DFT results

formula & space group & system & theory & E_vac − EF [eV] \\
\hline
(010) CaAgGe₂ surface & No. 11 & thickness t = 4.2 Å & hybrid DFT (HSE06) & 4.10 \\
(001) Pd₈InSn₂ surface & No. 71 & thickness t = 18.2 Å & DFT (r2SCAN) & 4.74 \\